First-principles data

With PBEsol, we obtain for InAlO3 (Cm) a mean nearest-neighbour (NN) distance of indium for a coordination number of 4 of 2.108 Å.